DFT results

Ru3ZnSi2 (P4/mmm), at 6 GPa
functional: MS-PBEl
electronic DOS in a window of about ±0.2 eV centered on the Fermi energy: 0.593 states/eV per atom